Calculated properties

V at the Cu(111)/TaN(0001) coincidence interface with N-terminated WC-type TaN, A = 0.66 nm² per solute, coincidence lattice of 4:3 surface meshes, azimuthal rotation 30°, TaN strained by -0.6% and -0.6% by DFT-r2SCAN (remark: not checked against measurements; an idealized interface, with no sites tried inside the TaN; the two sides sheared, so it depends on the coverage) => segregation energy from a substitutional site in bulk Cu (negative if bound) (most stable site) -2.68 eV